With r2SCAN+rVV10, we obtain for CsC6HO4Cl2·2H2O (P21/c, #14) an electron density of states mass of 7.2 m_e, an effective density of conduction states at 300 K of 4.9e+20 per cm³, a distance to the next conduction band of 0.00 eV, a hole mass of 21 m_e, a hole density of states mass of 13 m_e and an effective density of valence states at 300 K of 1.1e+21 per cm³.

Calculations on Ca4GaSn3 (Pmm2) with DFT (r2SCAN) yield a plasma frequency of 2.37 eV, a rms Fermi velocity of 5.14 ×10⁵ m/s, a resistivity times mean free path of 48.0 ×10⁻¹⁶ Ω m², a lowest plasma frequency of 0.98 eV, a highest plasma frequency of 3.47 eV and a resistivity times mean free path along best axis of 24.3 ×10⁻¹⁶ Ω m².

Calculations on Ti3NbC4 (Cmmm, #65) with DFT (r2SCAN) yield an interband ε2 (0.5 eV) of 8.5, an interband ε2 (0.75 eV) of 7.0, an interband ε2 (1 eV) of 7.7, an interband ε2 (1.25 eV) of 7.9, an interband ε2 (1.5 eV) of 8.6 and an interband ε2 (2 eV) of 14.

With DFT (r2SCAN), we obtain for Rb2LiBO3 (C2) a hole mass (at 3° from c) of 5.7 m_e.

Calculations on LaSc3Se6 (P21/m) with DFT (r2SCAN) yield a mean Bader basin volume (La) of 21.0 Å³, a mean Bader basin volume (Sc) of 11.1 Å³ and a mean Bader basin volume (Se) of 31.4 Å³.

Calculations on Bi2(SO4)3 (P21/c) with hybrid DFT (HSE06) yield a calculated least direct gap of 5.73 eV, a calculated band gap with spin-orbit coupling of 4.51 eV and a calculated least direct gap with spin-orbit coupling of 4.60 eV.

Calculations on Nb6FeNi (Pm-3, #200) with DFT (r2SCAN) yield a calculated band gap of 0.00 eV.

With DFT (r2SCAN), we obtain for Cs3(BH4)(B12H12) (P23) a gap slope with pressure of 284 meV/GPa, a calculated gap slope with log volume of -3.28 eV, a calculated least direct gap slope with log volume of -3.28 eV and a hydrostatic bulk modulus of 11.5 GPa.

Calculations on GaAlP2 (P-4m2) with DFT (r2SCAN) yield an electron density of states mass of 1.1 m_e, an effective density of conduction states at 300 K of 3e+19 per cm³, a distance to the next conduction band of 0.00 eV, a hole mass of 0.51 m_e, a hole density of states mass of 1.4 m_e and an effective density of valence states at 300 K of 4.3e+19 per cm³.

With DFT (r2SCAN), we obtain for RuRhCuSi (F-43m, #216) a wavelength (dip in reflectance) of 570 nm and a reflectance (dip in reflectance) of 48 %.

With DFT (r2SCAN), we obtain for Ca4GeBi (C2/c) a states at Fermi level with spin-orbit coupling of 0.19 per eV per atom.

With DFT (r2SCAN), we obtain for K3Li2ScF9 (P-3m1) a volume of 13.1 Å³/atom.